Task: estimate the HSE06+SOC result for In0.8125Ga0.1875P/InP on AlAs0.5625Sb0.4375(001).
Answer: electron barrier from the first layer into the second -0.056 eV, hole barrier from the first layer into the second 0.070 eV, calculated first layer's gap 1.371 eV and calculated second layer's gap 1.385 eV

Q: What does HSE06+SOC give for Al0.8125Ga0.1875As0.875P0.125/GaAs on GaAs(001)?
A: The electron barrier from the first layer into the second is -0.142 eV, the hole barrier from the first layer into the second is -0.522 eV, the calculated first layer's gap is 1.968 eV and the calculated second layer's gap is 1.304 eV.

Q: What does a dielectric-dependent hybrid+SOC give for the β-AlIn0.25Ga0.75O3–β-Ga2O3 heterointerface, coherently strained to (001)-oriented β-Al0.5Ga1.5O3?
A: The electron barrier from the first layer into the second is -0.518 eV, the calculated first layer's gap is 5.789 eV and the calculated second layer's gap is 5.150 eV.

Task: estimate the a dielectric-dependent hybrid+SOC result for the β-Al0.25In0.5Ga1.25O3–β-(Al0.625Ga0.375)2O3 heterointerface, coherently strained to (010)-oriented β-Ga2O3.
Answer: electron barrier from the first layer into the second 1.574 eV, calculated first layer's gap 4.582 eV and calculated second layer's gap 6.367 eV